Calculated properties

A neutral Ti-on-Hf antisite in HfTiN in Cmmm (24-atom cell, from the pure elements) was studied in PBE, where its defect formation energy equals 0.09 eV.
Within PBE+D3(BJ), a neutral Sn vacancy in Pb2SnI6 in P-3m1 (36-atom cell, from the pure elements) is found to have a defect formation energy of 2.46 eV.
Within PBE, a neutral Te vacancy (site 1 of 4) in SnGe4STe4 in Cm (30-atom cell, from the pure elements) is found to have a defect formation energy of 1.91 eV.
Within PET-OMat-S (machine-learned potential), a neutral C vacancy (site 3 of 5) in GeSi4C5 in Cm (30-atom cell, from the pure elements) is found to have a defect formation energy of 3.35 eV.